MgInVCl6 (space group P312), (11-20) surface, 12.6 Å film by PBEsol → γ<sub>surf</sub> 0.2 J/m2
monoclinic Ag<sub>3</sub>Al (space group C2/c, No. 15), (0 0 1)-oriented surface, 9.4 Å film by LDA (remark: doubtful: it includes the strain energy of another functional's geometry) → γ<sub>surf</sub> 1.1 J/m2
hexagonal Mo<sub>3</sub>Ru<sub>2</sub>Ni (space group P-6m2, No. 187), (11-20)-oriented surface, 5.4 Å film by r2SCAN+rVV10 → γ<sub>surf</sub> 3.0 J/m2
orthorhombic Fe<sub>4</sub>PtNi (space group Pmmm, No. 47), (1 1 0)-oriented surface, 4.2 Å film by HSE12s (remark: doubtful: it includes the strain energy of another functional's geometry) → γ<sub>surf</sub> 1.5 J/m2
trigonal RbGeO<sub>6</sub>I (space group P312, No. 149), (11-20)-oriented surface, 10.1 Å film by r2SCAN → γ<sub>surf</sub> 0.9 J/m2
SrScCuSeTe2 (space group Cmcm), (110) surface, 7.9 Å film by TM (remark: doubtful: it includes the strain energy of another functional's geometry) → γ<sub>surf</sub> 0.6 J/m2
NaTl2CrCl6 (space group P-3m1), (10-10) surface, 11.9 Å film by PBEsol → γ<sub>surf</sub> 0.1 J/m2
orthorhombic WIr<sub>2</sub>Al<sub>8</sub> (space group Immm, No. 71), (0 0 1)-oriented surface, 5.5 Å film by HSEsol+SOC (remark: doubtful: it includes the strain energy of another functional's geometry) → γ<sub>surf</sub> 2.2 J/m2
monoclinic Sr<sub>6</sub>GeN<sub>2</sub> (space group C2/m, No. 12), (0 1 0)-oriented surface, 10.5 Å film by HSEsol (remark: doubtful: it includes the strain energy of another functional's geometry) → γ<sub>surf</sub> 0.4 J/m2
tetragonal V<sub>4</sub>W<sub>3</sub> (space group I4/mmm, No. 139), (0 0 1)-oriented surface, 10.6 Å film by r2SCAN → γ<sub>surf</sub> 4.0 J/m2
monoclinic Au<sub>2</sub>Ga<sub>5</sub> (space group C2/c, No. 15), (0 0 1)-oriented surface, 4.9 Å film by PBEsol → γ<sub>surf</sub> 0.7 J/m2
tetragonal V<sub>2</sub>WSi<sub>2</sub> (space group P4/mbm, No. 127), (1 0 0)-oriented surface, 19.3 Å film by HSE06 (remark: doubtful: it includes the strain energy of another functional's geometry) → γ<sub>surf</sub> 2.6 J/m2
orthorhombic ScCu<sub>2</sub>Si (space group Cmcm, No. 63), (0 0 1)-oriented surface, 9.5 Å film by PBEsol → γ<sub>surf</sub> 1.9 J/m2
orthorhombic MgZn<sub>6</sub>Ga<sub>2</sub> (space group Immm, No. 71), (0 1 0)-oriented surface, 14.9 Å film by r2SCAN+D3(BJ) → γ<sub>surf</sub> 1.2 J/m2
rhombohedral CoPt<sub>3</sub>Ni<sub>3</sub> (space group R3m, No. 160), (11-20)-oriented surface, 6.6 Å film by PBEsol → γ<sub>surf</sub> 2.4 J/m2
monoclinic Ga<sub>2</sub>AlNAs<sub>2</sub> (space group Cm, No. 8), (0 1 0)-oriented surface, 5.6 Å film by mBEEF (remark: doubtful: it includes the strain energy of another functional's geometry) → γ<sub>surf</sub> 0.7 J/m2
orthorhombic MnAu<sub>2</sub>Sn<sub>6</sub> (space group Immm, No. 71), (0 0 1)-oriented surface, 21.4 Å film by PBEsol → γ<sub>surf</sub> 0.5 J/m2
monoclinic Au<sub>7</sub>Ag<sub>5</sub> (space group C2/m, No. 12), (0 1 0)-oriented surface, 4.3 Å film by BEEF-vdW (remark: doubtful: it includes the strain energy of another functional's geometry) → γ<sub>surf</sub> 0.9 J/m2
cubic TiMnFeCo (space group F-43m, No. 216), (1 1 0)-oriented surface, 6.1 Å film by PBEsol (remark: doubtful) → γ<sub>surf</sub> 2.6 J/m2
orthorhombic TaPt<sub>5</sub> (space group Cmmm, No. 65), (1 0 0)-oriented surface, 9.8 Å film by PBEsol → γ<sub>surf</sub> 2.5 J/m2
hexagonal SrGa<sub>5</sub> (space group P6/mmm, No. 191), (11-20)-oriented surface, 9.1 Å film by r2SCAN+SOC (remark: doubtful: it includes the strain energy of another functional's geometry) → γ<sub>surf</sub> 0.6 J/m2
orthorhombic Ir<sub>5</sub>RhAl<sub>6</sub> (space group Cmmm, No. 65), (0 1 0)-oriented surface, 6.3 Å film by r2SCAN → γ<sub>surf</sub> 2.1 J/m2
CaLaRh4In2 (space group P-6m2), (11-20) surface, 6.8 Å film by r2SCAN → γ<sub>surf</sub> 1.1 J/m2
rhombohedral Hf<sub>2</sub>ZnC (space group R-3m, No. 166), (11-20)-oriented surface, 4.9 Å film by SG4 (remark: doubtful: it includes the strain energy of another functional's geometry) → γ<sub>surf</sub> 2.6 J/m2
trigonal Ru<sub>2</sub>Rh (space group P-3m1, No. 164), (0001)-oriented surface, 12.8 Å film by r2SCAN → γ<sub>surf</sub> 2.1 J/m2
orthorhombic Mg<sub>2</sub>GeO<sub>4</sub> (space group Pbam, No. 55), (0 1 0)-oriented surface, 9.0 Å film by LDA (remark: doubtful: it includes the strain energy of another functional's geometry) → γ<sub>surf</sub> 1.5 J/m2
trigonal Ti<sub>2</sub>Co<sub>2</sub>NiSi<sub>4</sub> (space group P-3m1, No. 164), (11-20)-oriented surface, 3.8 Å film by HSE06 (remark: doubtful: it includes the strain energy of another functional's geometry) → γ<sub>surf</sub> 1.9 J/m2
rhombohedral AgCuZn<sub>2</sub> (space group R-3m, No. 166), (11-20)-oriented surface, 6.9 Å film by MACE-MPA-0 (machine-learned potential) → γ<sub>surf</sub> 0.9 J/m2
tetragonal Fe<sub>8</sub>Si (space group I4/mmm, No. 139), (1 0 1)-oriented surface, 9.3 Å film by PBEsol → γ<sub>surf</sub> 3.3 J/m2
tetragonal ordered Ga<sub>0.4</sub>Al<sub>0.6</sub>Sb (space group I-4m2, No. 119), (1 0 0)-oriented surface, 8.7 Å film by HSE06 → γ<sub>surf</sub> 0.6 J/m2
tetragonal Ba<sub>2</sub>Ca<sub>2</sub>SbBiS (space group I4mm, No. 107), (1 0 0)-oriented surface, 10.4 Å film by PBEsol → γ<sub>surf</sub> 0.6 J/m2
double perovskite Sr<sub>2</sub>CoOsO<sub>6</sub> (space group I4/m, No. 87), (1 0 0)-oriented surface, 11.0 Å film by r2SCAN+rVV10 (remark: doubtful: it includes the strain energy of another functional's geometry) → γ<sub>surf</sub> 1.4 J/m2